DFT results

## TaRuCo (space group P63/mmc), uniaxial strain ε = -3% along [0001]
PBEsol results
density of states within about 0.2 eV of the Fermi level: 0.646 states/eV per atom
energy relative to the unstrained cell: 16.40 meV/atom
uniaxial stress, positive in tension: -13.49 GPa